the first intermediate in the aqueous cleavage of the Sc-O bond of ScF2(H2O)-OSc(OH)2(H2O) (a cluster model of Sc2O3) by H2O2 (keeping its O-O bond), 3 further explicit waters, etchant at 1 mol/L, a path on which the metal first binds the new group; at this point: with the bond whole and a new group other than water on the metal / ωB97M-V/SMD//B3LYP-D4 / Sc-O Wiberg bond order (bond to the leaving group) 0.48 / intrinsic atomic orbital charge on the central Sc 1.40 e / intrinsic atomic orbital charge on the leaving O -0.82 e